* Pt7Au [Fm-3m]: DFT (PBE) (remark: doubtful: it includes the strain energy of another functional's geometry) formation energy 0.05 eV/atom
* Au₄MgGe [P-6m2, no. 187]: PW91 formation energy -0.20 eV/atom